Simulation summary

Formula & System & Theory & Remark & Result \\
\hline
low-cristobalite SiO2(101) with 4.9 single silanol groups per square nanometre & reaction O-AlMe2* + N2O → O-AlMe(OMe)* + N2 (oxidant's insertion; following O-H* + AlMe3 → O-AlMe2* + CH4; the grafted Al is bonded to one O and one OH of the surface), 1.63 nm² supercell & r2SCAN+rVV10 & - & ΔE_ZPE of the intrinsic activation barrier (adsorbed state → TS) -0.08 eV; ZPE contribution to the saddle-point energy relative to the separated reactants -0.06 eV; zero-point vibrational energy (ZPVE) correction to the adsorption energy of the reactant before it reacts 0.02 eV; difference in zero-point energy between the separated products and the separated reactants (products minus reactants) 0.02 eV \\
Si(100)-(2×1), with one Cl on each dimer atom & etch step H(g) → H (on its neighbour Si), with the surface's Si-Si parted (the first reaction of H• near the Si-Si back bond of (*Si)2(*SiCl)SiCl), 1.18 nm² cell & r2SCAN+rVV10 & the saddle may be that of another motion & change in zero-point energy from the adsorbed state to the transition state 0.01 eV; change in zero-point energy from the separated reactants to the transition state 0.04 eV \\